intermetallic Y₄ScAg₅ (space group P4/mmm, #123) / r²SCAN (remark: metallic, and in good metals electrons carry most of the heat) / bulk over shear modulus 2.44 / longitudinal sound speed 4.14 km/s / transverse sound speed 2.13 km/s / mean sound speed 2.39 km/s / Debye temperature 250 K / minimum lattice thermal conductivity 0.58 W/(m K)
C₁₄H₆K₂O₁₈Tb₂ (space group P1̄, #2) / r2SCAN+rVV10 / bulk over shear modulus 2.29 / longitudinal sound speed 4.41 km/s / transverse sound speed 2.32 km/s / mean sound speed 2.59 km/s / Debye temperature 342 K / minimum lattice thermal conductivity 0.99 W/(m K)
Ca2Rh4GeAs3 (space group P-4m2) / r²SCAN (remark: metallic, and in good metals electrons carry most of the heat) / bulk over shear modulus 2.87 / longitudinal sound speed 5.07 km/s / transverse sound speed 2.47 km/s / mean sound speed 2.78 km/s / Debye temperature 317 K / minimum lattice thermal conductivity 0.82 W/(m K)
V6CoNi (space group Pm-3) / r²SCAN (remark: metallic, and in good metals electrons carry most of the heat) / bulk over shear modulus 2.02 / longitudinal sound speed 7.20 km/s / transverse sound speed 3.93 km/s / mean sound speed 4.38 km/s / Debye temperature 564 K / minimum lattice thermal conductivity 1.6 W/(m K)
copper zinc silicide Cu₅Zn₂Si (space group I4/mmm, #139) / r²SCAN (remark: metallic, and in good metals electrons carry most of the heat) / bulk over shear modulus 3.48 / longitudinal sound speed 4.97 km/s / transverse sound speed 2.27 km/s / mean sound speed 2.55 km/s / Debye temperature 332 K / minimum lattice thermal conductivity 1.0 W/(m K)
intermetallic Sc₂PtGa (space group P4/mmm, #123) / r²SCAN (remark: metallic, and in good metals electrons carry most of the heat) / bulk over shear modulus 2.27 / longitudinal sound speed 4.66 km/s / transverse sound speed 2.46 km/s / mean sound speed 2.75 km/s / Debye temperature 311 K / minimum lattice thermal conductivity 0.77 W/(m K)
Cu₂Ge₂As₃P (space group C2, #5) / r²SCAN (remark: metallic, and in good metals electrons carry most of the heat) / bulk over shear modulus 3.68 / longitudinal sound speed 4.50 km/s / transverse sound speed 2.01 km/s / mean sound speed 2.27 km/s / Debye temperature 247 K / minimum lattice thermal conductivity 0.63 W/(m K)
strontium ruthenium oxide Sr₆Ru₃O₁₄ (space group P3, #143) / r²SCAN / bulk over shear modulus 2.30 / longitudinal sound speed 4.20 km/s / transverse sound speed 2.20 km/s / mean sound speed 2.46 km/s / Debye temperature 294 K / minimum lattice thermal conductivity 0.77 W/(m K)
DyAsS (space group Pnma, #62) / r²SCAN (remark: metallic, and in good metals electrons carry most of the heat) / bulk over shear modulus 1.46 / longitudinal sound speed 4.90 km/s / transverse sound speed 2.93 km/s / mean sound speed 3.24 km/s / Debye temperature 352 K / minimum lattice thermal conductivity 0.80 W/(m K)
holmium nickel borocarbide (space group I4/mmm, #139) / r²SCAN (remark: metallic, and in good metals electrons carry most of the heat) / bulk over shear modulus 2.41 / longitudinal sound speed 6.13 km/s / transverse sound speed 3.16 km/s / mean sound speed 3.54 km/s / Debye temperature 480 K / minimum lattice thermal conductivity 1.4 W/(m K)
lead titanium oxide Pb₉TiO₁₁ (space group P4, #75) / r2SCAN+rVV10 / bulk over shear modulus 1.73 / longitudinal sound speed 2.57 km/s / transverse sound speed 1.47 km/s / mean sound speed 1.63 km/s / Debye temperature 185 K / minimum lattice thermal conductivity 0.44 W/(m K)
magnesium molybdenum boride Mg₂MoB₆ (space group P6/mmm, #191) / r²SCAN (remark: metallic, and in good metals electrons carry most of the heat) / bulk over shear modulus 1.07 / longitudinal sound speed 10.2 km/s / transverse sound speed 6.60 km/s / mean sound speed 7.25 km/s / Debye temperature 1036 K / minimum lattice thermal conductivity 3.0 W/(m K)
lutetium indium oxide LuInO₃ (space group P6₃cm, #185) / r²SCAN / bulk over shear modulus 2.54 / longitudinal sound speed 5.53 km/s / transverse sound speed 2.81 km/s / mean sound speed 3.15 km/s / Debye temperature 393 K / minimum lattice thermal conductivity 1.1 W/(m K)
barium tin oxide Ba₄Sn₃O₁₀ (space group Cmce, #64) / r²SCAN / bulk over shear modulus 2.34 / longitudinal sound speed 4.70 km/s / transverse sound speed 2.45 km/s / mean sound speed 2.74 km/s / Debye temperature 322 K / minimum lattice thermal conductivity 0.83 W/(m K)
Zn2(PO4)F (space group C2/c) / r²SCAN / bulk over shear modulus 2.78 / longitudinal sound speed 6.53 km/s / transverse sound speed 3.22 km/s / mean sound speed 3.61 km/s / Debye temperature 484 K / minimum lattice thermal conductivity 1.5 W/(m K)
ScMnAsO (space group P4/nmm, #129) / r²SCAN / bulk over shear modulus 3.39 / longitudinal sound speed 4.80 km/s / transverse sound speed 2.21 km/s / mean sound speed 2.49 km/s / Debye temperature 298 K / minimum lattice thermal conductivity 0.83 W/(m K)
intermetallic Fe₂Ni₂Ir (space group C2/m, #12) / r²SCAN (remark: metallic, and in good metals electrons carry most of the heat) / bulk over shear modulus 2.86 / longitudinal sound speed 5.23 km/s / transverse sound speed 2.55 km/s / mean sound speed 2.87 km/s / Debye temperature 372 K / minimum lattice thermal conductivity 1.1 W/(m K)
lanthanum nickel oxide La₁₆Ni₈O₃₃ (space group I4̄, #82) / r2SCAN+U (remark: metallic, and in good metals electrons carry most of the heat) / bulk over shear modulus 1.96 / longitudinal sound speed 5.65 km/s / transverse sound speed 3.11 km/s / mean sound speed 3.47 km/s / Debye temperature 435 K / minimum lattice thermal conductivity 1.2 W/(m K)
scandium manganese aluminum carbide Sc₂Mn₄Al₃C₃ (space group C2/c, #15) / r²SCAN (remark: metallic, and in good metals electrons carry most of the heat) / bulk over shear modulus 1.03 / longitudinal sound speed 7.48 km/s / transverse sound speed 4.86 km/s / mean sound speed 5.33 km/s / Debye temperature 684 K / minimum lattice thermal conductivity 1.8 W/(m K)
CaMg2Ga4 (space group C2/c) / r²SCAN (remark: metallic, and in good metals electrons carry most of the heat) / bulk over shear modulus 1.77 / longitudinal sound speed 4.71 km/s / transverse sound speed 2.67 km/s / mean sound speed 2.97 km/s / Debye temperature 322 K / minimum lattice thermal conductivity 0.74 W/(m K)
magnesium aluminum vanadium oxide Mg₂AlVO₆ (space group R3, #146) / r²SCAN / bulk over shear modulus 1.98 / longitudinal sound speed 8.48 km/s / transverse sound speed 4.66 km/s / mean sound speed 5.19 km/s / Debye temperature 731 K / minimum lattice thermal conductivity 2.2 W/(m K)
intermetallic Zr₄CuZn (space group P4/mmm, #123) / r²SCAN (remark: metallic, and in good metals electrons carry most of the heat) / bulk over shear modulus 2.49 / longitudinal sound speed 4.92 km/s / transverse sound speed 2.52 km/s / mean sound speed 2.82 km/s / Debye temperature 310 K / minimum lattice thermal conductivity 0.76 W/(m K)
LaFe₂GeP (space group I4mm, #107) / r²SCAN (remark: metallic, and in good metals electrons carry most of the heat) / bulk over shear modulus 1.57 / longitudinal sound speed 4.91 km/s / transverse sound speed 2.88 km/s / mean sound speed 3.19 km/s / Debye temperature 367 K / minimum lattice thermal conductivity 0.89 W/(m K)
inverse perovskite Nd₃PbN / r2SCAN+rVV10 (remark: metallic, and in good metals electrons carry most of the heat) / bulk over shear modulus 1.61 / longitudinal sound speed 4.22 km/s / transverse sound speed 2.46 km/s / mean sound speed 2.73 km/s / Debye temperature 278 K / minimum lattice thermal conductivity 0.60 W/(m K)
NaSn(C₂O₄)F·H₂O (space group P1̄, #2) / r2SCAN+rVV10 / bulk over shear modulus 2.06 / longitudinal sound speed 3.55 km/s / transverse sound speed 1.93 km/s / mean sound speed 2.15 km/s / Debye temperature 279 K / minimum lattice thermal conductivity 0.78 W/(m K)
intermetallic Ca₂LaZn (space group I4/mmm, #139) / r²SCAN (remark: metallic, and in good metals electrons carry most of the heat) / bulk over shear modulus 1.56 / longitudinal sound speed 3.82 km/s / transverse sound speed 2.25 km/s / mean sound speed 2.49 km/s / Debye temperature 229 K / minimum lattice thermal conductivity 0.44 W/(m K)
intermetallic TaPt₅ (space group C2/m, #12) / r²SCAN (remark: metallic, and in good metals electrons carry most of the heat) / bulk over shear modulus 2.79 / longitudinal sound speed 4.43 km/s / transverse sound speed 2.18 km/s / mean sound speed 2.45 km/s / Debye temperature 292 K / minimum lattice thermal conductivity 0.79 W/(m K)
C₁₇H₂₀F₂N₄O₃S (space group P1, #1) / r2SCAN+rVV10 / bulk over shear modulus 2.06 / longitudinal sound speed 3.94 km/s / transverse sound speed 2.14 km/s / mean sound speed 2.38 km/s / Debye temperature 344 K / minimum lattice thermal conductivity 1.1 W/(m K)
intermetallic Mg₃Pd₃Au₂ (space group Pmmm, #47) / r²SCAN (remark: metallic, and in good metals electrons carry most of the heat) / bulk over shear modulus 2.34 / longitudinal sound speed 4.29 km/s / transverse sound speed 2.24 km/s / mean sound speed 2.51 km/s / Debye temperature 295 K / minimum lattice thermal conductivity 0.76 W/(m K)
intermetallic K₂LiAlBi₂ (space group Ibam, #72) / r2SCAN+rVV10 / bulk over shear modulus 1.64 / longitudinal sound speed 2.91 km/s / transverse sound speed 1.69 km/s / mean sound speed 1.88 km/s / Debye temperature 177 K / minimum lattice thermal conductivity 0.35 W/(m K)
intermetallic CaAg₃Al₂ (space group P6/mmm, #191) / r²SCAN (remark: metallic, and in good metals electrons carry most of the heat) / bulk over shear modulus 1.98 / longitudinal sound speed 4.80 km/s / transverse sound speed 2.64 km/s / mean sound speed 2.94 km/s / Debye temperature 324 K / minimum lattice thermal conductivity 0.77 W/(m K)
Ca5ZnGa4 (space group P4/mmm) / r²SCAN (remark: metallic, and in good metals electrons carry most of the heat) / bulk over shear modulus 1.51 / longitudinal sound speed 4.56 km/s / transverse sound speed 2.70 km/s / mean sound speed 2.99 km/s / Debye temperature 308 K / minimum lattice thermal conductivity 0.66 W/(m K)